[r2SCAN] amorphous In₂O₃, O atom (bonded to 4 In; 3.47 Å from the defect) at interstitial H (charge -1; as a hydroxyl; nearest metals In at 2.6 Å, In at 2.7 Å, In at 2.7 Å, In at 2.7 Å and In at 2.9 Å) (remark: not checked against measurements; a learned potential made the glass; it may ionize in a larger cell; metals trap two of the electrons, and in HSE06 such forms are almost never as stable as charge +1; without the cell's charged background, about 0.2 eV higher per unit of positive charge; with the core hole its sign may differ): ΔE_B(O 1s, initial state) with respect to the pristine-film O average = 0.01 eV, initial-state O 1s core-level binding energy shift relative to the same atom in the defect-free structure = -0.03 eV
[r2SCAN] a-GaZnO (Ga:Zn = 5:1), O atom (neighbours Ga at 1.80 Å (which has 4 O), Ga at 1.84 Å (3 O); 3.79 Å from the defect) at an O vacancy holding one H (charge -1; as H on metal; the missing O was bonded to 3 Ga; nearest metals Ga at 1.9 Å, Ga at 2.0 Å, Ga at 2.5 Å, Ga at 2.9 Å and Zn at 3.0 Å) (remark: not checked against measurements; a learned potential made the glass; metals trap two of the electrons; includes a lasting rearrangement of the glass; without the cell's charged background, about 0.2 eV higher per unit of positive charge; with the core hole its sign may differ): ΔE_B(O 1s, initial state) with respect to the pristine-film O average = -1.39 eV, initial-state O 1s core-level binding energy shift relative to the same atom in the defect-free structure = -0.90 eV